First-principles data

- Cs2Li2SSe [P4mm, no. 99]: HSE06 calculated band gap 3.42 eV
- Sc3Pt2Ga [Immm, no. 71]: SOGGA calculated band gap 0.00 eV
- BeHgGeTe4 [I-4, no. 82]: HSE06 calculated band gap 0.86 eV
- Ti2V2GeSi [P4mm, no. 99]: HISS calculated band gap 0.00 eV
- Sn4S7O [P1, no. 1]: PBEsol calculated band gap 1.49 eV
- LuCuAl [P63/mmc, no. 194]: r2SCAN+SOC calculated band gap 0.00 eV
- Be3CdSe2Te2 [R3m, no. 160]: TASK calculated band gap 2.88 eV
- B19 TiAu [Pmma, no. 51], +0.5% (001) biaxial strain: PBEsol calculated band gap 0.00 eV